Computed values

Task: estimate the r2SCAN result for C substituting for Si at the coincidence interface of B20 CoSi(001) with N-terminated TiN(111) (area per solute 1.15 nm², supercell with 6:15 surface cells, rotation angle 0°, in-plane strains in TiN of 1.5% and -2.4%) (remark: not checked against measurements; an idealized interface, with no sites tried inside the TiN; r2SCAN probably overstates its magnetism; may not be fully relaxed; the host has moments that may be an artifact; the interface was relaxed in a higher electronic state).
Answer: solute energy on the TiN fracture surface minus that on a substitutional site in bulk CoSi -1.24 eV